Crystal & Symmetry & System & Method & Remark & Result \\
\hline
AgGa$_{2}$S$_{3}$Br & Cm, No. 8 & - & AM05 & doubtful & harmonic mean of the directional hole effective masses 1.156 mₑ \\
FrCsPtH$_{2}$ & P4/mmm, No. 123 & superlattice, 2/2 stacking & DFT (PBEsol) & doubtful & harmonic mean of the directional hole effective masses 1.260 mₑ \\
SrPbH$_{2}$O$_{2}$ClBr & P3m1, No. 156 & superlattice, 1/1 stacking & r2SCAN meta-GGA & - & harmonic mean of the directional hole effective masses 1.852 mₑ; median optical transition energy 8.072 eV \\
Rb$_{2}$CuAuC$_{4}$ & P4/mmm, No. 123 & superlattice, 1/1 stacking & AM05 & - & harmonic mean of the directional hole effective masses 0.854 mₑ; isotropic shear modulus μ (Hill approximation) 15.67 GPa; isotropic Young's modulus in the Voigt–Reuss–Hill (VRH) scheme 40.37 GPa; single-crystal elastic constant C11 24.11 GPa; single-crystal elastic constant C12 11.06 GPa; single-crystal elastic constant C13 0.52 GPa \\
Ca$_{2}$Mg$_{2}$TaNbN$_{6}$ & C2, No. 5 & superlattice, 1/1 stacking & DFT (PBEsol) & - & harmonic mean of the directional hole effective masses 0.577 mₑ \\
In$_{2}$H$_{2}$SeS & P1, No. 1 & superlattice, 1/1 stacking & DFT-LDA & - & harmonic mean of the directional hole effective masses 1.928 mₑ \\
BaSrOTe & Pma2, No. 28 & superlattice, 2/2 stacking & GAM & - & harmonic mean of the directional hole effective masses 0.783 mₑ \\
InAl$_{2}$GaP$_{2}$Sb$_{2}$ & P1, No. 1 & - & EV93 & - & harmonic mean of the directional hole effective masses 0.228 mₑ \\
Sr$_{2}$Li$_{2}$BiSbTe$_{6}$ & P$\bar{1}$, No. 2 & superlattice, 2/2 stacking & DFT (PBEsol) & - & harmonic mean of the directional hole effective masses 0.523 mₑ \\
CdZnS$_{2}$ & R3m, No. 160 & - & DFT-LDA & - & harmonic mean of the directional hole effective masses 0.345 mₑ \\
RbBrCl$_{2}$ & R$\bar{3}$m, No. 166 & - & DFT (PBEsol) & - & harmonic mean of the directional hole effective masses 1.809 mₑ \\
MgAlGaSe$_{4}$ & P2, No. 3 & superlattice, 2/2 stacking & DFT (PBEsol) & doubtful & harmonic mean of the directional hole effective masses 0.943 mₑ \\
SrY2Se2S2 & P2 & 2 + 2 superlattice & MS2 & - & harmonic mean of the directional hole effective masses 0.727 mₑ \\
Mg$_{4}$S$_{2}$SeTe & P$\bar{4}$m2, No. 115 & - & GLLB-SC & - & harmonic mean of the directional hole effective masses 0.695 mₑ \\
CeSnO$_{4}$ & P4/mmm, No. 123 & superlattice, 1/1 stacking & r2SCAN meta-GGA & doubtful & harmonic mean of the directional hole effective masses 1.395 mₑ \\
K2ScInO4 & P-6m2 & 2 + 2 superlattice & r2SCAN meta-GGA & - & harmonic mean of the directional hole effective masses 1.300 mₑ; median optical transition energy 8.788 eV \\